First-principles data

Formula; Space group; System; Theory; Remark; Substitution energy [eV]
ordered KAg4Te1.5Se1.5; Pmm2, #25; K-site Rb (19-fold site), substituted fraction x = 1/4; PET-OMAD-S (machine-learned potential); -; 0.0
molybdenum; -; In at a substitutional site, substituted fraction x = 1/32; PET-OMAD-S (machine-learned potential); -; 1.0
Mg3Ag2Te4; P-43m, #215; Te-site Se, substituted fraction x = 1/16; DFT (PBEsol); -; -0.5
Hf2ZrS6; -; S-site P (next to 3 Hf) in a sheet, substituted fraction x = 1/18; DFT-LDA; doubtful: it includes the strain energy of another functional's geometry; 3.0
cesium aluminate; I41/amd, #141; Al-site Si, -1% (001) epitaxial strain, dopant fraction 1/8; DFT-LDA; doubtful: it includes the strain energy of another functional's geometry; 2.9
dinickel boride; I4/mcm, #140; B-site N, substituted fraction x = 1/8; r2SCAN meta-GGA; doubtful; 3.0
InAuSb2; P3m1, #156; Au-site Hg, substituted fraction x = 1/9; DFT (PBEsol); -; -0.1
SbNbS4; P-6m2; W substituting for Nb, 1 in 4; MACE-MPA-0 (machine-learned potential); doubtful: it includes the strain energy of another functional's geometry; 0.8